Computed values

Formula  Space group  Case  Theory  Result  expt.
high-temperature Li$_3$InBr$_6$  -  -  HSEsol  calculated E$_{gap}$ 3.64 eV  -
Ba$_3$RhH$_5$  I4/mcm, no. 140  -  DFT (r2SCAN)  magnetic moment per atom 0.00 μB per atom  -
YZrI$_6$  P2/m, no. 10  -  hybrid DFT (HSE06)  calculated E$_{gap}$ 0.88 eV  -
KBS$_2$O$_8$  P1, no. 1  -  hybrid DFT (HSE06)  calculated E$_{gap}$ 7.63 eV  -
KInTe$_2$  I4/mcm, no. 140  -  r2SCAN+rVV10  shear modulus 14 GPa; Young's modulus of elasticity 34.5 GPa  -
Na$_2$BaCdP$_2$  Pmc2$_1$, no. 26  -  r2SCAN+rVV10  K$_0$ 39 GPa  -
ZnBe$_2$CrN$_4$  Pmn2$_1$, no. 31  -  r2SCAN+rVV10  atomic volume 9.1 Å^3/atom  -
antifluorite Rb$_2$O  -  -  r2SCAN+rVV10  density 4.14 g/cm^3; formation energy ΔE$_{cp}$ relative to the most competing phases -153 meV/atom; cohesive energy 2.63 eV/atom  density 4 g/cm³, cohesive energy 743 kJ/mol (atomization energy of the solid, per formula unit)
NiO  P6$_3$/mmc, no. 194  transition: Néel  PBE force theorem, mean field  mean-field Néel temperature from the magnetic force theorem 795 K  -
HfReSi  P-62m, no. 189  -  DFT (PBE)  atomic volume 15.9 Å^3/atom  -
CaZrNi$_4$  F-43m, no. 216  -  DFT (r2SCAN)  atomic volume 14.2 Å^3/atom  -
Ni$_{11}$Fe$_4$S$_{16}$  I-42m, no. 121  -  DFT (r2SCAN)  atomic volume 17.3 Å^3/atom  -
ZnMoTeO6  P21212  -  DFT (PBE)  calculated E$_g$ (direct) 3.16 eV  -
AgCl  P3m1, no. 156  -  DFT (r2SCAN)  density 5.00 g/cm^3; formation energy ΔE$_{cp}$ relative to the most competing phases 40 meV/atom; cohesive energy 2.69 eV/atom  AgCl (Fm-3m): cohesive energy 2.7636 eV per atom (298 K); AgCl (chlorargyrite, Fm-3m): density 5.55 g/cm³
K$_4$Fe$_3$Cl$_{12}$  I4/m, no. 87  -  r2SCAN+U+rVV10  magnetic moment per atom 0.00 μB per atom  -
CsTlAg2Se2  P21/m  -  r2SCAN+rVV10  atomic volume 28.1 Å^3/atom  -